Calculations on TaVMoO8 (Cm) (-4.5% biaxial strain in the (100) plane) with r²SCAN yield a cell length a of 20.64 angstrom, a b lattice parameter of 3.574 angstrom, a c-axis length of 3.765 angstrom, a D_calc of 5.450 g/cm³, an average nearest-neighbor distance of 1.779 angstrom and a smallest first-neighbour distance of molybdenum of 1.715 angstrom.
Calculations on Ir2PtNiSi4 (Pm) with PET-OMat-S (machine-learned potential) yield a bulk modulus B of 193 GPa.